First-principles data

La12Y11GaO24(O2)12 (space group Cm) was studied in r2SCAN, where its mass density equals 5.70 g/cc, its E_hull (compound itself excluded from the hull) equals 59 meV atom⁻¹ and its E_coh equals 6.29 eV per atom.

Within r2SCAN, the (010) surface of BaMn2O3 (space group Immm) is found to have an ionization energy of 3.26 eV.

rhombohedral CaCo15(CO3)16 (space group R-3) was studied in r2SCAN+U, where its magnetic moment per atom equals 0.04 μ_B/atom.

rhombohedral LuBi16Sc15O48 (space group R3) was studied in r2SCANh, where its calculated Eg (with SOC) equals 3.90 eV, its mass density equals 7.42 g/cc and its E_hull (compound itself excluded from the hull) equals 34 meV atom⁻¹.

Within r2SCAN+rVV10, InNb3O9 (space group C2/c) is found to have an E_f of -2.55 eV per atom.

monoclinic MnSnI4 (space group C2/m) was studied in r2SCAN+U, where its average volume per atom equals 40.0 Å3/atom.

SrB4O7 (space group Pmn21) was studied in a search for hops corrected in HSE06 (with a learned potential, which alone relaxed some or all structures), where its HSE06 migration barrier of interstitial H along the lowest-energy path equals 1.196 eV.

Within r2SCAN, tetragonal PdCu5Ga2 (space group P-4m2) is found to have a mass density of 9.29 g/cc, an E_hull (compound itself excluded from the hull) of 35 meV atom⁻¹, an E_coh of 3.84 eV per atom and a total DOS at the Fermi energy of 0.30 per eV per atom.

Within r2SCAN, monoclinic BaPO3F (barium monofluorophosphate) (space group P2_1/c) is found to have a magnetic moment per atom of 0.00 μ_B/atom.

trigonal Ba6PtTi5O18 (space group P3m1) was studied in r2SCAN, where its G-modulus equals 73 GPa and its E equals 185 GPa.

Heusler Co2TaAl was studied in r2SCAN, where its calculated bandgap energy equals 0.00 eV.

Within r2SCAN, Lu3Al5O12 garnet is found to have a magnetic moment per atom of 0.00 μ_B/atom.